DFT results

Formula; System; Functional; Remark; ⁶⁷Zn quadrupole coupling C_Q (eQV_zz/h) [MHz]
a-InGaZnO4 (low density, 4.75 g/cc); "Zn atom (bonded to 4 O; 3.69 Å from the defect) at an O vacancy holding two H (charge +2; as one H on metal and a hydroxyl; the missing O was bonded to 1 In and 3 Zn; nearest metals Zn at 1.9 Å, In at 1.9 Å, Zn at 2.0 Å, Zn at 3.1 Å and Zn at 3.2 Å)"; LAK on r2SCAN geometries; "such values missed their lab check; a learned potential made the glass"; 39.1
a-In–Ga–Zn–O with cation ratio In:Ga:Zn = 1:2:1; "Zn atom (bonded to 4 O; 3.86 Å from the defect) at an O vacancy holding one H (charge +1; as H on metal; the missing O was bonded to 3 Ga; nearest metals Ga at 1.9 Å, Ga at 2.3 Å, Ga at 2.3 Å, Zn at 2.5 Å and Ga at 3.4 Å)"; LAK on r2SCAN geometries; "such values missed their lab check; a learned potential made the glass"; 26.7